According to r²SCAN+rVV10, a single Co adatom on Al(111) with Ru in a quarter of its top layer (remark: this method missed its lab check on metal adatoms; a lower site may have been missed; functionals disagree on its spin; the added element's arrangement is assumed; one such structure, met by chance) has an E<sub>ads</sub> (free-atom reference) after it has entered or rearranged the surface of -5.327 eV.
At the r²SCAN+rVV10 level, an isolated W adatom on Cu(100) whose top layer contains Ta at a fraction of 1/4 (remark: this method missed its lab check on metal adatoms; a lower site may have been missed; the added element's arrangement is assumed; one such structure, met by chance) shows an E<sub>ads</sub> (free-atom reference) after it has entered or rearranged the surface of -7.604 eV.